crystal, case, theory, remark, initial-state chemical shift of the O 1s binding energy from its mean in the defect-free film [eV], change in the atom's initial-state O 1s binding energy on introducing the defect [eV]
amorphous InGaZnO4 cooled from the melt at 3 K/ps, "O atom (bonded to 2 Ga and 1 Zn; 2.65 Å from the defect) at interstitial H (charge +1; as a hydroxyl; nearest metals Ga at 2.4 Å, In at 2.6 Å, Zn at 2.7 Å, Zn at 2.7 Å and Ga at 2.9 Å)", r²SCAN, "not checked against measurements; a learned potential made the glass; without the cell's charged background, about 0.2 eV higher per unit of positive charge; with the core hole its sign may differ", 0.04, -0.09